DFT results

Within TASK, an O vacancy with added H near the interface of amorphous HfO2 on monolayer WSe2 (d_int = 2.0 Å (in a-HfO2, from interface #1)) (remark: one site in one model; shallow levels aren't counted; the passivant doesn't stay bonded at the defect; a nearby site is lower; a lower state of another sort isn't counted; includes a wider rearrangement of the stack) is found to have a stable charge with the Fermi level at the VBM of monolayer WSe2 of 3 e and a stable charge with the Fermi level at the CBM of monolayer WSe2 of 1 e.